Computed values

rhombohedral BaBiO₃ (space group R-3), sheared by +1.12% between the [1-100] and [0001] axes; PBEsol (remark: doubtful: the cells may differ in a second way, such as a distortion that only some of them made, so their differences needn't come from the stated change); E_strained − E_unstrained -0.911 meV/atom; τ 0.183 GPa
ilmenite-type MgGeO3 (space group R-3), +1% uniaxial strain along [0001], other dimensions held; r²SCAN; E_strained − E_unstrained 0.761 meV/atom; uniaxial stress σ (positive in tension) 3.073 GPa